Hf₂S₂SeTe in P3m1, trigonal by PBEsol (remark: doubtful: the average over energy may be far from the value at the Fermi level itself, and can even change the other way) => density of electronic states g(E) within roughly 0.4 eV on either side of the Fermi level 0.234 states/eV per atom
Li₂TaNbO₆ in R3, rhombohedral by PBEsol => V/N 11 Å³/atom
Na₂HCl in C2/m, monoclinic, Se atom occupying a Cl lattice site, +0.5% biaxial strain in the (101̄0) plane (cubic {211}), 1 in 9 substituted by HSE06@PBE => calculated largest energy gap near the Fermi level 3.144 eV, calculated occupied-unoccupied gap 1.288 eV, total spin moment per cell 1 μB, maximum atom-resolved spin moment 0.333 μB
Ti₄CN₃ in Cmmm, orthorhombic, neutral N vacancy defect (site 2 of 2), relative to the pure elements, supercell of 32 atoms by PBEsol => E_form 2.6 eV
Cr2MnO4 in I41/amd, Bi substituting for Mn, 1 in 4 by PBEsol (remark: doubtful: the moment doesn't fit the electron count, so bands are partly filled on this k-mesh) => total spin moment per cell 9.775 μB, maximum atom-resolved spin moment 4.171 μB
Al₅InPAs₅ in Pm, monoclinic by r2SCAN => formation enthalpy -0.6 eV per atom
Sr₂MnSnO₆ in P3̄m1, trigonal by PBE => formation enthalpy -2.1 eV per atom
LaScTa₂O₈ in Cm, monoclinic by PBE => lattice parameter along the a axis 15.25 Å, cell parameter along the b axis 3.923 Å, c-axis length 5.594 Å
Sn3S2Se4 in C2/m, sheet, 1 layer by PBE+D3(BJ) => cleavage energy 0.3 J/m^2
GaAlN2 in P3m1, neutral Ga vacancy, 36-atom cell by PBE => average outward movement of the atoms coordinating the defect site 0.165 Å, max. displacement of host atoms 0.186 Å
L12 MnNi₃ (111) surface, 8.1 Å thick film by PBE => E_vac − EF 4.8 eV
GaB2N2As in Cm, neutral B vacancy (2-fold site), 36-atom cell, from the pure elements by LDA => E_form 0.7 eV